Hf-O bond breaking by H3PO4(aq) in HfO2 modeled as a Hf(OH)2F-OHf(OH)3 cluster, 3 additional explicit water molecules, 1 M etchant, alternative to the lowest pathway found, incoming group binds to the metal first
functional: r²SCAN-D4/SMD//B3LYP-D4
remark: this method missed its lab check; the vibrations don't confirm a saddle; the metal has fewer neighbors than in many solids, so may react far more easily than its film; the metal may hold too few waters; ωB97M-V's barriers on metals are below measured ones; forms with a further bridge, which can be much lower, were left out
Gibbs energy barrier at 25 °C (largest rise from the reactants or any minimum reached first): 70.4 kJ/mol

gas-phase dissociative electron attachment e⁻ + Hdmae → (CH3)2NCH2CH2 + OH⁻, parent molecule: 2-dimethylaminoethanol
functional: PBE0-D3(BJ)//ωB97X-D3(BJ)
remark: not checked against measurements
thermochemical threshold energy at 0 K: 2.37 eV

single N2 molecule on suspended graphene with one H-terminated nanopore (one six-atom ring missing, one H on each of 6 rim atoms)
functional: rev-vdW-DF2 on r²SCAN+rVV10 geometries
remark: r2SCAN+rVV10 missed its lab check on the few such cases measured; partly strain, at r2SCAN+rVV10's lattice constant
energy relative to the free gas (at the transition state for passing through): 1.80 eV
barrier to pass through the sheet from its physisorption well: 1.94 eV

wurtzite AlN, (Ti(Al)–C(N)) defect complex, lowest-energy configuration for each charge state
functional: r²SCAN
remark: not checked against measurements
relaxation volume (charge 0): 5.9 Å³
slope of the formation energy with tensile biaxial strain in the (001) plane (charge 0): -181 meV/%
slope of the formation energy with tensile strain under uniaxial stress along [100] (charge 0): -65 meV/%

hcp Ru Σ7 (21-30)[0001] symmetric tilt GB with Co at the boundary, substitutional at Ru site, 3.28 solute atoms/nm²
functional: DFT-LDA
remark: the functionals differ on the solute's moment
magnetic moment of the Co solute: 0.58 μB

Mo(110), with half a layer of O in threefold hollows (2×1), etch step *Mo + *OH + HF(g) → *Mo-F + H2O(g) (HF turning OH into H2O; once the site has reacted with 1 HF), 1.12 nm² cell
functional: transition-state theory on RPBE//r²SCAN+rVV10
remark: not checked against measurements; a lower path may exist; the products lie above the transition state
log10 of the rate of crossing the barrier in s⁻¹ (from the gas at 1 Torr, per free site, 25 °C): -1.8
log10 of the rate of crossing the barrier in s⁻¹ (from the gas at 1 Torr, per free site, 250 °C): -0.1
log10 of the rate of crossing the barrier in s⁻¹ (from the gas at 1 Torr, per free site, 600 °C): 0.8
log10 of the rate constant of crossing the barrier in s⁻¹ (from the adsorbed state, 25 °C): 4.7
log10 of the rate constant of crossing the barrier in s⁻¹ (from the adsorbed state, 250 °C): 8.0

bare TiO2 anatase (001), etch step CF4(g) → CF3 (on 1 O and 1 Ti) + F (on 1 Ti) (CF4 breaking its C-F bond), surface unit cell of 1.28 nm²
functional: rev-vdW-DF2//r²SCAN+rVV10
remark: not checked against measurements
adsorption energy before reaction (negative if bound): -0.14 eV
reaction energy (from the separated reactants to the product): -2.36 eV

amorphous InGaZnO_x (In/Ga/Zn molar ratio 1/1/2), O atom (bonded to 2 In and 1 Zn; 3.76 Å from the defect) at interstitial H (charge +1; as a hydroxyl; nearest metals Ga at 2.3 Å, Zn at 2.4 Å, Ga at 2.7 Å, Zn at 2.9 Å and Ga at 3.6 Å)
functional: LAK on r²SCAN geometries
remark: such values missed their lab check; a learned potential made the glass
quadrupole coupling C_Q of ¹⁷O: 3.35 MHz

2H-WSe2 (P63/mmc), Rh on W's site
functional: r²SCAN+rVV10 with HSE06 band edges
remark: less sure for a partly filled d or f shell
transition level above valence band (+1/0): 0.56 eV
transition level below conduction band (+1/0): 0.95 eV
transition level above valence band (0/-1): 0.81 eV
transition level below conduction band (0/-1): 0.69 eV

GaTe/α-In2Se3 heterostructure (GaSe-type monolayer on polar monolayer), 1×1 on 1×1 cells, the polar layer strained to fit, the polar layer's dipole away from GaSe-type GaTe, which lies on its sixfold side
functional: rev-vdW-DF2 with spin-orbit coupling
remark: not checked against measurements
valence band maximum relative to the vacuum above (at 0.23 of the way from Γ to K): -5.227 eV
share of the valence band maximum on layer 1 from the bottom: 20 %
share of the valence band maximum on layer 2 from the bottom: 80 %
conduction band minimum relative to the vacuum above (at Γ): -5.062 eV
share of the conduction band minimum on layer 1 from the bottom: 59 %
share of the conduction band minimum on layer 2 from the bottom: 41 %

α-quartz SiO2, Y(Si), charge 0, spin 1/2, about C1 symmetry, nucleus: Y with 6 O at 2.02 to 2.88 Å, part of the defect, 2.59 Å from the atom with the most spin
functional: HSE
remark: the isotropic part lacks core polarization
principal ⁸⁹Y hyperfine value (smallest in size): 3.14 MHz
principal ⁸⁹Y hyperfine value (middle in size): 3.21 MHz
principal ⁸⁹Y hyperfine value (largest in size): 3.24 MHz

the gas-phase silylation TiBr4 + SiH2Cl2 → Ti(SiHCl2)Br3 + HBr
functional: CCSD(T)//ωB97X-D3(BJ)
remark: not checked against measurements
reaction enthalpy at 298 K: 160.6 kJ/mol

acid hydrolysis of the Si–Br bond in SiH(SiH3)2–Br (a cluster model of halogen-etched silicon) by H3O⁺ in aqueous solution, with 3 extra explicit water molecules and 1 M etchant, via an associative route
functional: r²SCAN-D4/SMD//B3LYP-D4
remark: this method missed its lab check; probably too high, as the hydronium must stay beside the bond
Gibbs energy of the reactant complex relative to the separated reactants (25 °C): 37.9 kJ/mol
Gibbs energy of the intermediate relative to the separated reactants (adduct, 25 °C): 53.8 kJ/mol
Gibbs energy of the second transition state relative to the separated reactants (Si-Br breaks and H transfer, 25 °C): 53.1 kJ/mol
Gibbs energy of the product complex relative to the separated reactants (25 °C): 45.2 kJ/mol

Zn at the Σ5 (210)[001] symmetric tilt grain boundary in fcc Cu, substituting for Cu, 1.17 solute atoms per nm²
functional: PBEsol + Landauer transport
remark: the same calculation in r2SCAN missed its lab check on pure metals' clean boundaries; may not be converged
specific resistance added to the clean boundary's: -0.010 fΩ m²
specific resistance: 0.129 fΩ m²
mean electron reflection probability: 13.0 %
Landauer conductance per area: 1.008 ×10¹⁵ S/m²

MoP (P-6m2), dissolved Co, rich limits set by the pure elements or spontaneous vacancies, ignoring other compounds
functional: optB86b-vdW on r²SCAN geometries
remark: the same calculation in r2SCAN missed its lab check
equilibrium activation energy of diffusion by Mo vacancies, from its most stable site (Mo-rich): 5.87 eV
equilibrium activation energy of diffusion by Mo vacancies, from its most stable site (P-rich): 4.50 eV

the reaction CHCH(O)CHCHC* → CCHCHCHO* + CH* on W(110)
functional: harmonic transition-state theory on rev-vdW-DF2
remark: this method missed its lab check on barriers
log10 of the forward rate constant in s⁻¹ (200 °C): 9.6
log10 of the forward rate constant in s⁻¹ (300 °C): 10.3
log10 of the forward rate constant in s⁻¹ (400 °C): 10.8
log10 of the backward rate constant in s⁻¹ (300 °C, per site at unit coverages): 0.4

amorphous InGaZnO_x (In/Ga/Zn molar ratio 4/1/1), O atom (bonded to 3 In and 1 Zn at 1.95 to 2.25 Å), quenched structure 1, no defects
functional: LAK on r²SCAN geometries
remark: such values missed their lab check; a learned potential made the glass
quadrupole coupling C_Q of ¹⁷O: -1.77 MHz

hydroxylated monoclinic HfO2(-111) surface (2.3 terminal OH/nm², 2.3 bridging OH/nm²), C atom (in C5H9O2; bonded to 4 C) of reacted tBuCOOH (split into C5H9O2 (on Hf) and H (on O)), at a coverage of 0.76/nm²
functional: r²SCAN on r²SCAN+rVV10 geometries
remark: other products may be lower
Bader charge of C (ground state): 0.10 e
Bader charge of C (with the core hole, counting its charge): -0.99 e
adsorbate's gain of Bader electrons with the core hole (which overstates the charge transfer): 0.12

SiC (No. 216), N_C at the ESF on the (111) plane, charge state +1
functional: HSE06 on r²SCAN geometries
remark: not checked against measurements
segregation energy (on the site nearest the fault plane, negative if bound, from the side of the polar fault on which the guest's energy is lower): 0.156 eV
segregation energy (on the lowest site near the fault, negative if bound, from the side of the polar fault on which the guest's energy is lower): 0.032 eV

NiAl (No. 221), freestanding (100) thin film (t = 0.72 nm), conduction along [010] at 300 K, decomposed by atomic-sphere projection, 5 layers of atoms, each face ending in aluminum
functional: r²SCAN
remark: a slightly lower magnetic state may exist
share of the ballistic conductance (layer 1 from the top, Al): 8.8 %
share of the ballistic conductance (layer 2 from the top, Ni): 39.5 %
share of the ballistic conductance (layer 3 from the top, Al): 3.5 %

pristine (100) surface of TiN, reaction [C6H6N]* + TiCl4 → Cl* + [C6H6N]TiCl3 at a full inhibitor layer of aniline (bound by aniline → C6H6N* + ½ H2; 4.5 per nm²), surface cell area 1.78 nm², p = 10 Pa
functional: transition-state theory on r²SCAN+rVV10
remark: not checked against measurements; from a constrained structure, not a true saddle; the true top may be higher; with estimated vibrations
log10 of the reaction probability per collision (250 °C): -24.2

aqueous etching reaction in which HF acts with HCl to split the Si–N bond of SiF3-NHSiH3 (a model cluster for Si3N4), 3 more waters included explicitly, 1 mol dm⁻³ etchant with its components already associated, proceeds associatively
functional: r²SCAN-D4/SMD//B3LYP-D4
remark: this method missed its lab check; the change with temperature is unreliable; ωB97M-V's Si-N barriers are far below those from measured etch rates
log10 of the Eyring rate per bond in s⁻¹ (80 °C, 1 mol/L of preassociated etchant): 4.1

gas-phase reaction WH5 → WH4 + H
functional: r²SCAN-D4//PBE0-D3(BJ)
remark: not checked against measurements
bond dissociation enthalpy at 298 K: 228.8 kJ/mol

SiBr2CH3(ads) → SiBrCH3(ads) + Br(ads) on Si-terminated NbSi2(10-12)
functional: r²SCAN+rVV10//rev-vdW-DF2
remark: the same calculation in rev-vdW-DF2 missed its lab check; no saddle, as the path falls straight to the products
energy of the proposed path's top above the adsorbed reactant: 0.09 eV